vertical YOI/HfS<sub>3</sub> heterostructure of monolayers; r2SCAN+rVV10; areal binding energy: 13.4 meV Å⁻²; d<sub>int</sub>: 3.62 Å; interface dipole (ID): -0.0200 eV
SnS2 on GaSe; r2SCAN+rVV10; areal binding energy: 12.2 meV Å⁻²; d<sub>int</sub>: 3.51 Å; interface dipole (ID): 0.0329 eV
vertical MgCl<sub>2</sub>/MoSi<sub>2</sub>N<sub>4</sub> heterostructure of monolayers; r2SCAN+rVV10; areal binding energy: 13.7 meV Å⁻²; d<sub>int</sub>: 3.32 Å; interface dipole (ID): -0.00395 eV
vertical GaSe/TeO<sub>2</sub> heterostructure of monolayers; r2SCAN+rVV10; areal binding energy: 13.5 meV Å⁻²; d<sub>int</sub>: 3.18 Å; interface dipole (ID): 0.0287 eV
vertical MgI<sub>2</sub>/PbBi<sub>2</sub>Te<sub>4</sub> heterostructure of monolayers; r2SCAN+rVV10; areal binding energy: 10.4 meV Å⁻²; d<sub>int</sub>: 3.78 Å; interface dipole (ID): -0.118 eV
vertical MgPSe<sub>3</sub>/InSe heterostructure of monolayers; r2SCAN+rVV10; areal binding energy: 11.5 meV Å⁻²; d<sub>int</sub>: 3.52 Å; interface dipole (ID): -0.0500 eV
vertical PdS<sub>2</sub>/HfSe<sub>2</sub> heterostructure of monolayers; r2SCAN+rVV10; areal binding energy: 14.8 meV Å⁻²; d<sub>int</sub>: 3.26 Å; interface dipole (ID): -0.0529 eV
vertical MgBr<sub>2</sub>/Mo<sub>0.75</sub>W<sub>0.25</sub>Te<sub>2</sub> heterostructure of monolayers; r2SCAN+rVV10; areal binding energy: 11.8 meV Å⁻²; d<sub>int</sub>: 3.73 Å; interface dipole (ID): -0.111 eV
vertical Mo<sub>0.5</sub>W<sub>0.5</sub>Se<sub>2</sub>/PtSeTe heterostructure of monolayers; r2SCAN+rVV10; areal binding energy: 15.9 meV Å⁻²; d<sub>int</sub>: 3.67 Å; interface dipole (ID): 0.0762 eV
vertical PtO<sub>2</sub>/Sb<sub>2</sub>Te<sub>3</sub> heterostructure of monolayers; r2SCAN+rVV10; areal binding energy: 17.4 meV Å⁻²; d<sub>int</sub>: 3.00 Å
vertical HfNBr/MoSe<sub>2</sub> heterostructure of monolayers; r2SCAN+rVV10; areal binding energy: 15.3 meV Å⁻²; d<sub>int</sub>: 3.56 Å; interface dipole (ID): -0.0758 eV
vertical CdI<sub>2</sub>/PbI<sub>2</sub> heterostructure of monolayers; r2SCAN+rVV10; areal binding energy: 8.55 meV Å⁻²; d<sub>int</sub>: 3.82 Å; interface dipole (ID): -0.00872 eV
Mo0.75W0.25Se2 on HfS2; r2SCAN+rVV10; areal binding energy: 15.6 meV Å⁻²; d<sub>int</sub>: 3.44 Å; interface dipole (ID): -0.0513 eV
LaOI on BiOBr; r2SCAN+rVV10; areal binding energy: 10.2 meV Å⁻²; d<sub>int</sub>: 3.65 Å; interface dipole (ID): 0.00198 eV
vertical PtSSe/arsenene heterostructure of monolayers; r2SCAN+rVV10; areal binding energy: 13.1 meV Å⁻²; d<sub>int</sub>: 3.58 Å; interface dipole (ID): 0.0529 eV
vertical GeS/GaS heterostructure of monolayers; r2SCAN+rVV10; areal binding energy: 15.4 meV Å⁻²; d<sub>int</sub>: 3.32 Å; interface dipole (ID): 0.0791 eV
vertical BiTeBr/MoTe<sub>2</sub> heterostructure of monolayers; r2SCAN+rVV10 (remark: unreliable, as it has next to no gap); areal binding energy: 12.8 meV Å⁻²; d<sub>int</sub>: 3.64 Å; interface dipole (ID): 0.0926 eV
vertical Ca(OH)<sub>2</sub>/InSe heterostructure of monolayers; r2SCAN+rVV10; areal binding energy: 10.9 meV Å⁻²; d<sub>int</sub>: 2.43 Å; interface dipole (ID): -0.126 eV
vertical WSi<sub>2</sub>N<sub>4</sub>/PtSTe heterostructure of monolayers; r2SCAN+rVV10; areal binding energy: 16.8 meV Å⁻²; d<sub>int</sub>: 3.62 Å; interface dipole (ID): -0.171 eV
vertical Mo<sub>0.5</sub>W<sub>0.5</sub>Se<sub>2</sub>/WSSe heterostructure of monolayers; r2SCAN+rVV10; areal binding energy: 17.7 meV Å⁻²; d<sub>int</sub>: 3.54 Å; interface dipole (ID): 0.0361 eV
vertical Mg(OH)<sub>2</sub>/WS<sub>2</sub> heterostructure of monolayers; r2SCAN+rVV10; areal binding energy: 15.1 meV Å⁻²; d<sub>int</sub>: 2.43 Å; interface dipole (ID): -0.147 eV
vertical MoTeSe/HfNCl heterostructure of monolayers; r2SCAN+rVV10; areal binding energy: 14.5 meV Å⁻²; d<sub>int</sub>: 3.46 Å; interface dipole (ID): 0.106 eV
vertical MoS<sub>2</sub>/GeH heterostructure of monolayers; r2SCAN+rVV10; areal binding energy: 10.0 meV Å⁻²; d<sub>int</sub>: 2.67 Å; interface dipole (ID): 0.00944 eV
WTeSe on Mo0.75W0.25Se2; r2SCAN+rVV10; areal binding energy: 17.4 meV Å⁻²; d<sub>int</sub>: 3.52 Å; interface dipole (ID): -0.00164 eV